Calculated properties

Compound & System & Functional & Remark & Result \\
\hline
amorphous SnO2 & reaction Sn-O + H2O → Sn-OH + H-O of one molecule with one Sn-O bond, at one 2.05 Å bond picked as typical, with the attacked Sn bonded to 6 O, and the leaving O to 3 Sn at angles of 102° and 130° to the bond & transition-state theory on r2SCAN+rVV10 & not checked against measurements; a learned potential made the glass; other bonds change too; may be several orders of magnitude too high; the search is unsure in glasses with a metal; includes the molecule's move from another atom, where it may react more easily; the attacked bond doesn't fully break; no tunnelling or back reaction & log10 of the first-order rate constant in s⁻¹ at 25 °C for a molecule adjacent to the bond 11.6 \\
α-cristobalite SiO$_{2}$(101) surface with 4.9 single silanol groups per nm² & band of the Si-O stretch of OH bonded to Hf and Si (one mode per cell) at the reacting site after the step O-HfBr3* + NH3 → O-HfBr2(NH2)* + HBr (earlier: HfBr4 binds at O-H and loses Br as HBr), computational cell 1.6 nm² in area & HSE06-D3(BJ) & such values missed their lab check in r2SCAN+rVV10; the product may have lower forms & wave number (harmonic) 839 cm-1 \\